Calculated properties

Task: estimate the a learned potential (on structures that it relaxed and DFT didn't) result for trigonal BaO3Sr2 (space group No. 164) (ion: Cu, by: interstitial, directions: 1).
Answer: lowest barrier to long-range interstitial Cu migration from a machine-learned interatomic potential 0.42 eV

Task: estimate the HSE06 result for hexagonal GaInSe3 (space group No. 169).
Answer: calculated band gap 2.30 eV